## AlB2-type ZrB2 in P6/mmm, Na substituting for Zr, 12.5% Na
PBEsol results
mean density of states in a window of roughly ±0.4 eV centred on EF: 0.152 states/eV per atom

## Mn8BeSn15 in Imm2, #44
HSE06 results
mean density of states in a window of roughly ±0.4 eV centred on EF: 0.421 states/eV per atom
spin polarisation in the vicinity of the Fermi level: -33.04 %
highest spin magnetic moment among all atomic sites: 3.727 μB

## Ti2Al5 in I4/mmm, #139
LDA results
mean density of states in a window of roughly ±0.4 eV centred on EF: 0.697 states/eV per atom

## Rh2WO6 in P4_2/mnm, #136, vanadium replacing tungsten, 1/4 substitution
LDA+U results
mean density of states in a window of roughly ±0.4 eV centred on EF: 0.356 states/eV per atom

## W in Pm-3n, #223
optB88-vdW results
remark: doubtful
mean density of states in a window of roughly ±0.4 eV centred on EF: 0.408 states/eV per atom

## Y6ZrO12 in R-3, #148
r²SCAN results
mean density of states in a window of roughly ±0.4 eV centred on EF: 0.757 states/eV per atom

## MgCo in Fd-3m, #227
r2SCAN+rVV10 results
mean density of states in a window of roughly ±0.4 eV centred on EF: 0.826 states/eV per atom
spin polarisation in the vicinity of the Fermi level: -57.50 %
highest spin magnetic moment among all atomic sites: 1.923 μB

## Pt2AuZn7 in P3m1, Ni substituting for Pt (8-fold site), 1 in 6
r²SCAN results
mean density of states in a window of roughly ±0.4 eV centred on EF: 0.308 states/eV per atom